First-principles data

## otherwise hydrogen-terminated Si(001) 2x1 surface, reaction SiH3Cl(g) → SiH2Cl* + H* (dissociative adsorption; SiH2Cl goes to the Ge atom and H to the Si atom) at the two atoms of one dimer (bare Si and bare Ge), lateral cell area of 2.36 nm²
transition-state theory on ωB97M-V//r2SCAN+rVV10 with a CCSD(T) cluster correction results
remark: r2SCAN+rVV10 missed its lab check on barriers
lg(r/s⁻¹) per free surface site, gas → TS, 1 Torr, 400 °C: 2.4
lg(r/s⁻¹) per free surface site, gas → TS, 1 Torr, 600 °C: 2.3
lg(r/s⁻¹) per free surface site, gas → TS, 1 Torr, 800 °C: 2.3
lg(r/s⁻¹) per free surface site, gas → TS, 1 Torr, 1000 °C: 2.3
common logarithm of the rate constant in s⁻¹ for the adsorbed reactant to cross the barrier at 400 °C: 10.4
common logarithm of the rate constant in s⁻¹ for the adsorbed reactant to cross the barrier at 600 °C: 10.9

## Si(111) with every top Si atom bearing a single H, etch step (*Si)GeH2F + HF(g) → *SiH + GeH2F2(g) (HF breaking the last Ge-Si back bond), A = 1.15 nm² per surface cell
transition-state theory on ωB97M-V//r2SCAN+rVV10 with a CCSD(T) cluster correction results
remark: r2SCAN+rVV10 missed its lab check on barriers
log10 of the pseudo-first-order rate constant in s⁻¹ per free site, from the gas at 1 Torr and 25 °C: -26.2
log10 of the pseudo-first-order rate constant in s⁻¹ per free site, from the gas at 1 Torr and 250 °C: -13.8
log10 of the pseudo-first-order rate constant in s⁻¹ per free site, from the gas at 1 Torr and 600 °C: -7.1
lg(k/s⁻¹) at 25 °C, reactant already adsorbed: -22.3
lg(k/s⁻¹) at 250 °C, reactant already adsorbed: -7.6
lg(k/s⁻¹) at 600 °C, reactant already adsorbed: 0.3

## hydroxylated α-cristobalite SiO₂(101) surface with a single-silanol density of 4.9 OH/nm², etch step (*O)3Si(OH) + H2O(g) → (*O)2Si(OH)2 + *OH (H2O breaking the Si-O back bond), A = 1.63 nm² per surface cell
transition-state theory on ωB97M-V//r2SCAN+rVV10 with a CCSD(T) cluster correction results
remark: r2SCAN+rVV10 missed its lab check on barriers
log10 of the pseudo-first-order rate constant in s⁻¹ per free site, from the gas at 1 Torr and 25 °C: -18.3
log10 of the pseudo-first-order rate constant in s⁻¹ per free site, from the gas at 1 Torr and 250 °C: -9.8
log10 of the pseudo-first-order rate constant in s⁻¹ per free site, from the gas at 1 Torr and 600 °C: -5.2
lg(k/s⁻¹) at 25 °C, reactant already adsorbed: -17.4
lg(k/s⁻¹) at 250 °C, reactant already adsorbed: -4.7
lg(k/s⁻¹) at 600 °C, reactant already adsorbed: 2.1